Calculated properties

When Na2CdTiF8 [Cmmm] is calculated with r2SCAN, the conduction-band effective mass is 30.00 m_0.
When RbTlMoS4 [Cmcm] is calculated with r²SCAN+rVV10, the conduction-band effective mass is 0.52 m_0.
We ran r2SCAN on CsMn(SeO4)2 [C2/m] and found that its conduction-band effective mass is 2.70 m_0.
When Nd4N2S3 [C2/m] is calculated with r2SCAN, the conduction-band effective mass is 1.10 m_0.